Within r2SCAN+rVV10, Pca2₁ ZrO2 with 6.25% Al on cation sites, compensated by vacancies on 1.56% of O sites ((001)-oriented film at -2% biaxial strain, single Zr30Al2O63 special quasirandom structure) is found to have a cell volume per cation of 32.66 Å3, an avg. polar displacement of anions vs. ideal fluorite lattice sites of 0.247 Å and a mean in-plane stress (tensile positive) of -8.8 GPa.